At the TM level, Zr₃Mg₂ [R-3m, #166] shows a mean density of states in a window of roughly ±0.2 eV centred on E_F of 1.326 states/eV per atom.
At the HSE12s+SOC level, AuCuGaAl [Cmme, #67] shows a mean density of states in a window of roughly ±0.2 eV centred on E_F of 0.230 states/eV per atom.
According to optB88-vdW, TaHfMoRh [P4mm, #99] has a mean density of states in a window of roughly ±0.2 eV centred on E_F of 0.519 states/eV per atom.
At the optB88-vdW level, BaAg₂Si₂ [I4/mmm, #139] shows a mean density of states in a window of roughly ±0.2 eV centred on E_F of 0.374 states/eV per atom.